At the r2SCAN+rVV10 level, a (101) slab of RbBaPS₄ (Pnma) (Rb termination above 2 S) shows an outward displacement of the outermost Rb atoms relative to the slab centre of 0.01 Å.
According to DFT-r2SCAN, the (110) surface of Ba3SrIr2O9 (C2/c) (ending in half a plane of Ba2Sr2 over O) has an outward displacement of the outermost Ba atoms relative to the slab centre of -0.35 Å and an outward displacement of the outermost Sr atoms relative to the slab centre of -0.13 Å.